PBEsol gives Pd2MgCaSi2 (space group P-3m1, trigonal) an elastic stiffness coefficient c33 of 107.6 GPa, an elastic stiffness coefficient c44 of 31.09 GPa, a directionally averaged bare plasma frequency of 5.674 eV, a ħω_p,ab of 6.656 eV, a Drude plasma energy ħω_p along the c axis of 2.826 eV and a bulk resistivity × MFP, directional mean of 11.50 10⁻¹⁶ Ω m². PBEsol gives Al2RhNb (space group P4/mmm, tetragonal) an elastic stiffness coefficient c33 of 230.1 GPa, an elastic stiffness coefficient c44 of 126.8 GPa, a directionally averaged bare plasma frequency of 4.806 eV, a ħω_p,ab of 5.018 eV, a Drude plasma energy ħω_p along the c axis of 4.349 eV and a bulk resistivity × MFP, directional mean of 13.52 10⁻¹⁶ Ω m². PBEsol gives Ga2AgLu3 (space group P4/mmm, tetragonal) an elastic stiffness coefficient c33 of 90.50 GPa, an elastic stiffness coefficient c44 of 56.66 GPa, a Hill-averaged Poisson ratio of 0.347, a longitudinal acoustic velocity (polycrystalline average) of 3.326 km s⁻¹, a S-wave velocity of the polycrystalline material of 1.611 km s⁻¹ and a Debye characteristic temperature from elastic data of 196.2 K. rVV10 gives W3NbS8 (space group R-3m, rhombohedral) an elastic stiffness coefficient c33 of 59.81 GPa, an elastic stiffness coefficient c44 of 10.00 GPa, a maximum zone-centre vibrational frequency of the computational cell of 375.5 cm-1 and a Hill-averaged Poisson ratio of 0.249.